| compound | symmetry | method | ΔE relative to the B1 phase [meV/atom] |
|---|---|---|---|
| B2 CaO | - | MACE-MPA-0+D3(BJ) (machine-learned potential) | 414.6 |
| MgO | Pm-3m | PET-MAD-S 1.6 (machine-learned potential) | 810.7 |
| zinc-blende SrO | F-43m | vdW-DF-cx | 254.8 |